La<sub>2</sub>Rh<sub>2</sub>In (space group #127) (in the La<sub>2</sub>Rh<sub>2</sub>Cd lattice) was studied in r2SCAN, where its mean density of states in a window of roughly ±0.2 eV centred on E<sub>F</sub> equals 0.516 states/eV per atom.